optB88-vdW//r2SCAN+rVV10 predicts that the reaction SiH3Cl → SiH3* + Cl* on clean Ge(100)-p(2×2) with buckled dimers (in-plane cell area 1.28 nm²) (remark: not checked against measurements) has a ΔE_rxn (separated reactants → adsorbed products) of -1.15 eV.

RPBE predicts that diffusion of the Al self-interstitial along the Σ5 (310)[001] symmetric tilt grain boundary in θ-CuAl2 (remark: not checked against measurements; may depend on the cell's width; the defect's lowest form includes an antisite, and might come apart) has a lowest activation energy for migration along the boundary minus that in the bulk of 0.15 eV and a migration barrier in the easiest direction minus the bulk's, plus the segregation energy of -0.72 eV.